{"formula": "Y2GaAl3", "sg": "Pmm2", "xc": "r2SCAN meta-GGA", "ratio of absorption cross-section to particle volume for a small sphere suspended in water at wavelengths of 400 to 700 nm [μm²/μm³]": 12, "ratio of absorption cross-section to particle volume for a small sphere suspended in water at wavelengths of 700 to 1350 nm [μm²/μm³]": 5.3}
{"formula": "Fe2InSnO6", "sg": "P1, #1", "xc": "r²SCAN+U shifted to the HSE06 gap", "static refractive index n(0)": 2.17, "electronic part of the relative permittivity (εel)": 4.71, "n(589 nm)": 2.31, "birefringence in the long-wavelength limit": 0.045, "birefringence value (Δn) at λ = 589 nm": 0.056, "E_onset (direct absorption, α = 1/μm) [eV]": 2.74}
{"formula": "SbAsO4", "sg": "P21/c", "xc": "r2SCAN meta-GGA", "electron effective mass me* at 17° from c [m_e]": 0.62, "b-axis electron effective mass [m_e]": 0.78, "electron effective mass at 17° from the normal to the bc plane [m_e]": 1.2}
{"formula": "ScRu2Sn2", "sg": "Pmmn", "xc": "r2SCAN meta-GGA", "closest Ru–Sn contact distance [Å]": 2.69, "closest Sc–Ru contact distance [Å]": 2.77}